Crystal  Symmetry  Case  Method  Remark  Result
SnSb  -  (100) film, about 9 Å thick, with Al for the outermost Sn  PBE  -  average nearest-neighbor distance 3.037 Å; thickness between the outermost atoms 6.043 Å; minimum distance d_min from a substitution site to any atom in the rest of the slab 3.006 Å
Cd3ZnS2Se2  Cm  (010) surface, 4.2 Å film  PBE  -  average nearest-neighbor distance 2.416 Å; distance between the top and bottom atomic planes of the slab 2.630 Å; minimum interatomic distance 2.259 Å
(11-20) hexagonal NaNbSeS surface  No. 187  3.4 Å thick layer  LDA  -  average nearest-neighbor distance 2.539 Å; distance between the top and bottom atomic planes of the slab 2.085 Å; minimum interatomic distance 2.412 Å
monoclinic WMo2S3Se3  No. 8  atomically thin sheet, 1-layer slab  PBE+D3(BJ)  -  average nearest-neighbor distance 2.445 Å; thickness between the outermost atoms 3.439 Å; a-axis length 3.216 Å; length of lattice vector b 16.70 Å
rhombohedral zinc(II) chloride  No. 166  atomically thin sheet, layer count 4  rev-vdW-DF2  -  average nearest-neighbor distance 2.473 Å; thickness between the outermost atoms 20.23 Å; mean interlayer spacing ⟨d⟩ 5.826 Å
(010) orthorhombic dicadmium stannate surface  No. 55  5.0 Å thick layer  PBEsol  -  average nearest-neighbor distance 2.090 Å; distance between the top and bottom atomic planes of the slab 3.513 Å; minimum interatomic distance 2.056 Å
(010) orthorhombic Ga3As2Sb surface  No. 44  18.8 Å thick layer  PBE  -  average nearest-neighbor distance 2.526 Å; distance between the top and bottom atomic planes of the slab 17.23 Å; minimum interatomic distance 2.495 Å
TaNbC2  P4/mmm  (110) surface, 6.7 Å film  PBEsol  -  average nearest-neighbor distance 2.149 Å; distance between the top and bottom atomic planes of the slab 4.617 Å; minimum interatomic distance 2.070 Å
(11-20) rhombohedral Lu2PBi surface  No. 166  6.0 Å thick layer  PBEsol  -  average nearest-neighbor distance 2.794 Å; distance between the top and bottom atomic planes of the slab 4.814 Å; minimum interatomic distance 2.678 Å
(110) zinc telluride surface  -  15.3 Å thick layer  PBE  -  average nearest-neighbor distance 2.639 Å; distance between the top and bottom atomic planes of the slab 13.47 Å; minimum interatomic distance 2.608 Å
orthorhombic potassium iron sulfide (KFe2S3)  No. 63  (110) face, 13.3 Å thick layer  PBEsol  doubtful  average nearest-neighbor distance 2.283 Å; distance between the top and bottom atomic planes of the slab 11.95 Å; minimum interatomic distance 2.090 Å
orthorhombic titanium vanadium silicide (TiVSi4)  No. 22  (110) face, 4.1 Å thick layer  PBE  -  average nearest-neighbor distance 2.497 Å; distance between the top and bottom atomic planes of the slab 2.348 Å; minimum interatomic distance 2.445 Å
Co  -  (110) film, about 8 Å thick, with Ir for the outermost Co  PBE  -  average nearest-neighbor distance 2.482 Å; thickness between the outermost atoms 6.367 Å; minimum distance d_min from a substitution site to any atom in the rest of the slab 2.512 Å
Ge2BiSbTe5  Cm  (010) surface, 12.1 Å film  PBEsol  -  average nearest-neighbor distance 2.830 Å; distance between the top and bottom atomic planes of the slab 9.670 Å; minimum interatomic distance 2.746 Å
Ta2CS  -  (11-20) film, about 8 Å thick (on the ordered crystal's own axes), with Si for the outermost C  PBEsol  -  average nearest-neighbor distance 2.264 Å; thickness between the outermost atoms 7.690 Å; minimum distance d_min from a substitution site to any atom in the rest of the slab 2.508 Å
monoclinic ordered GaTe0.5Se0.5  No. 8  atomically thin sheet, layer count 2  PBE+D3(BJ)  -  average nearest-neighbor distance 2.510 Å; thickness between the outermost atoms 12.66 Å; mean interlayer spacing ⟨d⟩ 7.232 Å
hexagonal hafnium molybdenum nitride (HfMoN2)  No. 187  (11-20) face, 4.5 Å thick layer  PBEsol  -  average nearest-neighbor distance 2.032 Å; distance between the top and bottom atomic planes of the slab 2.986 Å; minimum interatomic distance 2.006 Å
(100) monoclinic Pt3Se4Te2 surface  No. 12  10.1 Å thick layer  PBE  -  average nearest-neighbor distance 2.527 Å; distance between the top and bottom atomic planes of the slab 8.957 Å; minimum interatomic distance 2.429 Å
tetragonal strontium copper antimonide (SrCu2Sb2)  No. 129  (100) face, 11.5 Å thick layer  PBE  -  average nearest-neighbor distance 2.762 Å; distance between the top and bottom atomic planes of the slab 9.549 Å; minimum interatomic distance 2.581 Å
orthorhombic magnesium cobalt oxide (MgCoO2)  No. 31  (100) face, 9.8 Å thick layer  PBE  not the ground state  average nearest-neighbor distance 1.918 Å; distance between the top and bottom atomic planes of the slab 8.178 Å; minimum interatomic distance 1.837 Å
titanium platinum silicide (TiPtSi2)  -  thin (010)-oriented layer, approximately 13 Å thick, indexed in the ordered unit cell, with Ir on the outermost Pt sites  PBE  -  average nearest-neighbor distance 2.483 Å; thickness between the outermost atoms 11.67 Å; minimum distance d_min from a substitution site to any atom in the rest of the slab 2.368 Å
Mg2SnS3  Immm  (010) surface, 5.5 Å film  PBEsol  -  average nearest-neighbor distance 2.530 Å; distance between the top and bottom atomic planes of the slab 3.384 Å; minimum interatomic distance 2.476 Å
(100) tetragonal B2Te5 surface  No. 87  4.0 Å thick layer  PBE  -  average nearest-neighbor distance 2.386 Å; distance between the top and bottom atomic planes of the slab 2.381 Å; minimum interatomic distance 2.264 Å
NaAs  P212121  (100) surface, 8.9 Å film  PBEsol  -  average nearest-neighbor distance 2.687 Å; distance between the top and bottom atomic planes of the slab 7.835 Å; minimum interatomic distance 2.342 Å
hexagonal indium(II) sulfide  No. 194  atomically thin sheet, layer count 3  PBE+D3(BJ)  -  average nearest-neighbor distance 2.533 Å; thickness between the outermost atoms 21.35 Å; mean interlayer spacing ⟨d⟩ 8.084 Å
CoCu3  Fm-3m  (110) surface, 6.1 Å film  PBE  -  average nearest-neighbor distance 2.453 Å; distance between the top and bottom atomic planes of the slab 4.047 Å; minimum interatomic distance 2.425 Å
(11-20) WC-type niobium(III) nitride surface  -  7.4 Å thick layer  PBE  -  average nearest-neighbor distance 2.148 Å; distance between the top and bottom atomic planes of the slab 5.730 Å; minimum interatomic distance 2.057 Å
(110) monoclinic AlBAs2 surface  No. 12  7.0 Å thick layer  PBE  -  average nearest-neighbor distance 2.070 Å; distance between the top and bottom atomic planes of the slab 6.309 Å; minimum interatomic distance 1.946 Å
(100) tetragonal intermetallic ZrCuInBi surface  No. 129  4.2 Å thick layer  PBE  -  average nearest-neighbor distance 2.757 Å; distance between the top and bottom atomic planes of the slab 4.621 Å; minimum interatomic distance 2.731 Å
(010) orthorhombic intermetallic CaPtGa surface  No. 62  8.8 Å thick layer  r2SCAN  -  average nearest-neighbor distance 2.657 Å; distance between the top and bottom atomic planes of the slab 6.642 Å; minimum interatomic distance 2.499 Å
(001) orthorhombic tin monocarbide surface  No. 58  5.3 Å thick layer  PBEsol  -  average nearest-neighbor distance 1.804 Å; distance between the top and bottom atomic planes of the slab 3.855 Å; minimum interatomic distance 1.314 Å
(10-10) hexagonal dipalladium silicide surface  -  5.6 Å thick layer  PBEsol  -  average nearest-neighbor distance 2.390 Å; distance between the top and bottom atomic planes of the slab 4.146 Å; minimum interatomic distance 2.378 Å